PBE gives a Tl_{Cd} center in defect chalcopyrite cadmium gallium selenide (1 in 5) (remark: doubtful: the moment doesn't fit the electron count, so bands are partly filled on this k-mesh) a net μ_spin per cell of 0.886 μB and a largest atomic spin magnetic moment of 0.163 μB.

LAK gives a Fe_{Cd} center in cadmium chromium sulfide (CdCr2S4) in I41/amd, tetragonal (1 in 4) a net μ_spin per cell of 28 μB and a largest atomic spin magnetic moment of 3.472 μB.

r2SCAN predicts that a Si_{P} center in wurtzite aluminum phosphide in P63mc, hexagonal (1 in 18) (remark: doubtful: the moment doesn't fit the electron count, so bands are partly filled on this k-mesh) has a net μ_spin per cell of 0.778 μB and a largest atomic spin magnetic moment of 0.115 μB.

r2SCAN predicts that a neutral Va_{Al} center in ordered ScIn0.5Al0.5O3 in R3, rhombohedral (40-atom cell) has a net μ_spin per cell of 3 μB and a largest atomic spin magnetic moment of 0.540 μB.

RPBE predicts that Co substituting for Ni (14-fold site) in Mg3Ni20B6 in Fm-3m (1 in 20) has a net μ_spin per cell of 1.789 μB and a largest atomic spin magnetic moment of 1.232 μB.

PBEsol gives a neutral Cu-on-Ta antisite in sulvanite-type Cu3TaSe4 in P-43m (32-atom cell) (remark: doubtful: the moment doesn't fit the electron count, so bands are partly filled on this k-mesh) a net μ_spin per cell of 1.322 μB and a largest atomic spin magnetic moment of 0.150 μB.

LDA predicts that a neutral Va_{Zr} center in reidite (zirconium silicate) (24-atom cell) has a net μ_spin per cell of 4 μB and a largest atomic spin magnetic moment of 0.890 μB.

PBEsol predicts that Bi substituting for Ge (site 2 of 2) in SnGeSiN4 in Pm (1 in 4) (remark: doubtful) has a net μ_spin per cell of 0.166 μB and a largest atomic spin magnetic moment of 0.034 μB.

LDA gives a neutral Va_{Ga} center (site 2 of 3) in ordered In0.25Ga0.75S in P3m1, trigonal (32-atom cell) (remark: doubtful: the moment doesn't fit the electron count, so bands are partly filled on this k-mesh) a net μ_spin per cell of 0.768 μB and a largest atomic spin magnetic moment of 0.111 μB.

LDA predicts that a neutral Va_{P} center (site 4 of 5) in AsB6P5 in Cm, monoclinic (36-atom cell) (remark: doubtful) has a net μ_spin per cell of 0.000 μB and a largest atomic spin magnetic moment of 0.000 μB.

r2SCAN predicts that a Hf_{Y} center in scheelite-type yttrium arsenate (1 in 4) has a net μ_spin per cell of 1 μB and a largest atomic spin magnetic moment of 0.277 μB.

PBE gives a neutral Va_{Zn} center in Cd2S3Zn in Imm2, orthorhombic (30-atom cell) (remark: doubtful: the moment doesn't fit the electron count, so bands are partly filled on this k-mesh) a net μ_spin per cell of 1.054 μB and a largest atomic spin magnetic moment of 0.129 μB.

PBEsol gives a neutral Va_{Zn} center in wurtzite zinc selenide (36-atom cell) (remark: doubtful) a net μ_spin per cell of 0.475 μB and a largest atomic spin magnetic moment of 0.052 μB.

LDA predicts that a Cl_{Te} center (next to 3 Ge and 3 Sb) in Ge2SbScTe5 in P3m1, trigonal (1 in 20) (remark: doubtful) has a net μ_spin per cell of 0.000 μB and a largest atomic spin magnetic moment of 0.000 μB.

r²SCAN+D3(BJ)-ATM predicts that a neutral Va_{Al} center in ordered Sc0.25Al0.75N in Pm-3m, cubic (32-atom cell) (remark: doubtful: the moment doesn't fit the electron count, so bands are partly filled on this k-mesh) has a net μ_spin per cell of 1.346 μB and a largest atomic spin magnetic moment of 0.123 μB.

PBEsol predicts that Mg8O7N in I4/mmm (far pair) has a net μ_spin per cell of 2 μB, a largest atomic spin magnetic moment of 0.473 μB and an energy change ΔE on forming the pair from isolated defects of -0.299 eV.